freestanding ZrO2 membrane with (001) faces and 6 cation layers, derived from the polar oIII polymorph (Pca2_1), polar axis c, 1×2 cell, with 2 × (OH⁻ added on the positive face and H⁺ added on the negative face), doped with 1 Ba for Zr and 1 O vacancy per 53 Å² cell, dopants in the outermost cation layer at the polarization's negative face by r2SCAN+rVV10 (remark: not checked against measurements; includes a lasting rearrangement of the host) -> average effective coordination number (ECN) of barium atoms 6.0, avg. bond length (Ba) 2.740 Å, mean net atomic charge of Ba from Bader analysis 1.63 e, shortest Ba–V_O distance 2.65 Å, mean bond-vector change far from the dopant atoms 0.01 Å